DFT results

We ran DFT (LDA) on wz-AlN with a cation-site In concentration of 50% (stress-free, one quasi-random Al24In24N48 cell) and found that its static dielectric constant perpendicular to c at fixed strain is 10.17 and its static dielectric constant along c at fixed strain is 11.54.
We ran RPBE on rescaled PBEsol geometries on the [1-10]-oriented step edge on the (110) face of tantalum metal (Im-3m, cubic) (unreconstructed, one layer high) (remark: not checked against measurements; not resolved from the numerical error) and found that its A in the step energy per length β(w) = β0 + A/w² (w = terrace width) is 58 meV Å.
We ran ωB97M-V//PBE0-D3(BJ) on the gas-phase reaction Al(CH3CH(CH2)CH3)2(EtCp) → Al(cyclo[C(CH2)CHCHCHCH])(CH3CH(CH2)CH3)2 + CH3 (remark: not checked against measurements) and found that its enthalpy change for the reaction at 298 K is 323.8 kJ mol⁻¹.
We ran LDA on r²SCAN+rVV10 geometries on La in place of Hf paired with a vacancy of O at the 180° domain wall on (010) in polar orthorhombic (Pca21) Hf0.5Zr0.5O2 (with the tetragonal pattern kept and the polar layers in register, cations ordered in planes that alternate along c, charge +1, defect at (0, 0, 0) and (0.25, -0.25, 0.25) of the non-polar parent's cell, 3-fold O site, one defect per 53 Å² of wall, wall moving with oxygen staying in its cation tetrahedron) (remark: not checked against measurements; the defect changes its form as the wall passes; a layer can be half reversed, so the wall's places are only nominal; the defect's form is only metastable; the wall slides freely from some places; uncorrected for its images' field, which can attract the wall) and found that its migration barrier for the domain-wall step through the defect, easier direction is 0.038 eV and its migration barrier for the domain-wall step through the defect, harder direction is 1.464 eV.
We ran DFT-HSE06 on a regular Si-Si bond near the interface of SiO2 on Si0.75Ge0.25(001) strained to Si (1.6 Å into the Si0.75Ge0.25 from interface 1, total charge 0, reaction: Si-Si + NH3 → Si-NH2 + H-Si) (remark: one path at one site in one model; the bonds that change differ from those named; the start differs between HSE06 and r2SCAN; not checked against measurements) and found that its relative energy of the initial state (zero: separated neutral site and NH3 gas molecule) is 0.38 eV.
We ran DFT-r2SCAN on the hcp Ru(0001) / about 10 Å of melt-quenched W2B / hcp Ru(0001) junction (the lowest in energy of 3 small samples, listed from the bottom up, close-packed rows parallel) (remark: a learned potential made the glass; the film has reacted with the leads) and found that its Bader charge transfer per unit area, bottom Ru (positive when this Ru donates electrons) is -2.1 e/nm², its net Bader charge of the W2B normalised by interface area is 3.8 e/nm² and its Q_Bader/A of the upper Ru is -1.7 e/nm².
When a Si atom (bonded to 4 O at 1.61 to 1.63 Å; 3.0 Å from the defect's centre; 5.3 Å into the amorphous SiO2 from the interface) at a Si dangling bond (backed by three O) (charge 0; spin moment 1 μB; 3.1 Å into the amorphous SiO2 from the interface) in a stack of SiO2-covered Si(001) is calculated with r²SCAN ΔSCF on HSE06 geometries (remark: atoms' shifts narrowly missed their lab check; one small model of the interface; the mean of any spin-split line; the frozen core made Si's shifts 12% too large in test molecules; includes this model's interface dipole), the Si 2p core-level binding-energy shift ΔEB from the average peak position inside the pristine silicon is 4.21 eV.
When the reaction O-H* + SiHCl3 → O-SiHCl2* + HCl (first ligand exchange) on amorphous SiO2 with 4.1 OH groups per square nanometer (1.45 nm² cell) is calculated with ωB97M-V//r²SCAN+rVV10 with a CCSD(T) cluster correction (remark: r2SCAN+rVV10 missed its lab check on barriers; one patch of a glass that a learned potential made), the Ea from the adsorbed state is 1.10 eV, the apparent barrier referenced to separated reactants is 0.44 eV, the Ea,rev (from adsorbed products) is 1.11 eV and the overall activation energy, largest rise from any state to a later one, with desorption included is 1.10 eV.